Calculated properties

the reaction SiI* + H* → HI* + Si* on Si-terminated tetragonal WSi2(112) by optB88-vdW//rev-vdW-DF2 (remark: the same calculation in rev-vdW-DF2 missed its lab check; only an estimate, as no saddle converged) => activation energy relative to the separately adsorbed reactants 1.45 eV
surface step Ir(CH2CHCH2)(CO)3* + H* → Ir(CO)3* + CH3CHCH2* on the (111) face of iridium by optB88-vdW//rev-vdW-DF2 (remark: the same calculation in rev-vdW-DF2 missed its lab check; a bond is so stretched that an adsorbate may be little more than its pieces; a ligand is bound by another atom than usual; the saddle is only one stage's, and another may be higher; a lower path, on which other bonds change too, may exist; the barrier may be far too high, as the path may not begin at the reactant's lowest pose; DFT didn't follow the whole path) => activation energy relative to the separately adsorbed reactants 1.67 eV
the reaction HCOOH* + F* → HCOO* + HF* on Mo(110) by r2SCAN+rVV10//rev-vdW-DF2 (remark: the same calculation in rev-vdW-DF2 missed its lab check; the top lies below the separated reactants or products) => activation energy relative to the separately adsorbed reactants 0.43 eV
reaction Ru(EtCp)(dmpd)* + H* → Ru(dmpd)* + EtCpH* on Ru(10-15), EtCpH: 1-ethylcyclopentadiene, dmpd: 2,4-dimethylpentadienyl by r2SCAN+rVV10//rev-vdW-DF2 (remark: the same calculation in rev-vdW-DF2 missed its lab check; the path may rise further; the barrier may be far too high, as the path may not begin at the reactant's lowest pose; only an estimate, as no saddle converged) => activation energy relative to the separately adsorbed reactants 1.96 eV